According to DD-r2SCAN, Sr_{Hf}-Ta_{Hf} in m-hafnium dioxide (charge-state-specific ground-state geometry) (remark: the supercell may bias an open shell's anisotropy; not checked against measurements) has a formation energy sensitivity to equibiaxial tensile strain in the (001) plane for the defect with charge 0, ∂E_form/∂ε of -171 meV/% and a strain coefficient of the formation energy for uniaxial stress along [100], tension positive, charge state q = 0 of -26 meV/%.
At the PBEsol on rescaled r2SCAN geometries level, a free-standing 1.86 nm thick (110) film of CoSi in P213 (36 atomic layers, both faces Si-terminated and cut 0.58 Å above the next Co/Si layer, 300 K, current along [001]) (remark: not checked against measurements; functionals differ widely on its moments) shows a ballistic conductance per unit width of 5.19 G₀/nm, a ballistic conductance per unit cross-sectional area of 0.216 ×10¹⁵ S/m², a (G_bal/A)/(G_bal/A)_bulk of 2.86, a σ/σ_bulk (same constant τ) of 2.32 and a relative contribution of the majority spin channel to the total ballistic conductance of 56 %.
According to DFT (r2SCAN), an In atom (neighbours O at 2.11, 2.11, 2.13, 2.17, 2.27 and 2.37 Å; nearest metal In at 3.16 Å; 4.71 Å from the defect) at an O vacancy holding one H (charge 0; as H on metal; the missing O was bonded to 2 In and 1 Ga; nearest metals Ga at 2.0 Å, In at 2.0 Å, In at 2.1 Å, In at 3.7 Å and Ga at 3.7 Å) in non-crystalline In-Ga oxide of metal composition In:Ga = 1:1 (remark: a learned potential made the glass; it may ionize in a larger cell; this form is never the stable one in HSE06) has an integrated s spin density within the atom's PAW sphere of 0.006 electrons, a spin-up minus spin-down p occupancy of the atom's PAW sphere of 0.001 electrons and a d-orbital spin population in the atom's PAW sphere of 0.001 electrons.
At the r2SCAN-D4/SMD//B3LYP-D4 level, the aqueous cleavage of the Si-O bond of Si(OSiH3)3-OH (a cluster model of SiO2) by water (helped by F⁻) (3 further explicit waters, etchant at 1 mol/L, associative path) (remark: this method missed its lab check) shows a ΔG‡ at 25 °C (maximum rise in G from the reactants or any prior minimum) of 58.2 kJ mol⁻¹ and a log10 of the reaction rate per bond in 1/s from the Eyring equation at 25 °C with 1 M etchant of 2.6.